Simulation summary

crystal  space group  case  experiment  theory  remark  surface energy σ [J/m^2]
TaCoNi  I4mm  (100) surface, 4.7 Å film  -  PET-OMat-S (machine-learned potential)  -  2.7
AuAg5Zn6(010)  Cmmm  film thickness 19.7 Å  -  vdW-DF2  doubtful: it includes the strain energy of another functional's geometry  0.3
Nb2Co(101)  I4/mcm  film thickness 9.6 Å  -  HISS+SOC  doubtful: it includes the strain energy of another functional's geometry  2.9
InTe(101)  I4/mcm  film thickness 8.1 Å  -  GGA-PBEsol  -  0.4
CuAl5  P4/mmm  (101) surface, 13.6 Å film  -  HSE06 hybrid DFT  doubtful: it includes the strain energy of another functional's geometry  1.1
CaMg5Cu2  Immm  (010) surface, 4.1 Å film  -  r2SCAN meta-GGA  -  0.8
CaCu2O3(100)  Pmmn  film thickness 4.1 Å  -  SG4  doubtful: it includes the strain energy of another functional's geometry  0.8
LaYAgCu(110)  P4mm  film thickness 7.5 Å  -  r2SCAN meta-GGA  -  1.0
CaRuSn(100)  P4/nmm  film thickness 9.0 Å  -  PET-OMAD-S (machine-learned potential)  -  1.2
MgTi4N5  Immm  (001) surface, 22.4 Å film  -  BEEF-vdW  doubtful: it includes the strain energy of another functional's geometry  2.9
Fr3FeF6(110)  Fm-3m  film thickness 10.1 Å  -  HSE06 hybrid DFT  -  0.2
Ba2ZnSn(010)  P2_1/m  film thickness 9.6 Å  -  PET-OMat-S (machine-learned potential)  -  0.4
CdHg2Se3(010)  Cc  film thickness 6.5 Å  -  HSE06 hybrid DFT  doubtful: it includes the strain energy of another functional's geometry  0.3
ilmenite-type MgGeO3(10-11)  R-3  film thickness 8.2 Å  -  rigid-ion Morse (force field)  -  1.9
Hg3ZrSe2Br6(001)  P2_1/c  film thickness 20.3 Å  -  mBEEF  doubtful: it includes the strain energy of another functional's geometry  0.2
FeTi2Si2  C2/m  (010) surface, 7.5 Å film  -  GGA-PBEsol  -  2.7
Ti3Ru  P4/mmm  (110) surface, 4.3 Å film  -  PET-OMAD-S (machine-learned potential)  -  1.8
Zr6In2N  Fm-3m  (111) surface, 15.4 Å film  -  HSE06 hybrid DFT  doubtful: it includes the strain energy of another functional's geometry  1.7
wurtzite CdO(11-20)  -  film thickness 14.5 Å  CdO (Fm-3m): mean surface energy = 0.5 J/m² (rough surface enthalpy from heat of dissolution of powder, heat of solution calorimetry)  GGA-PBEsol  -  0.9
Cs2PoAt6  Fm-3m  (111) surface, 6.9 Å film  -  r2SCAN meta-GGA  -  0.1
Hf4CuP(101)  P4/mcc  film thickness 6.0 Å  -  r2SCAN+SOC  doubtful: it includes the strain energy of another functional's geometry  2.0
Ti2Ge(101)  I4/mcm  film thickness 7.8 Å  -  MACE-MPA-0 (machine-learned potential)  -  1.7
Y2Cu2Ga(110)  Cmmm  film thickness 7.7 Å  -  r2SCAN meta-GGA  -  1.4
Ba8Pt3Pd2(110)  C2/m  film thickness 15.3 Å  -  r2SCAN meta-GGA  -  0.4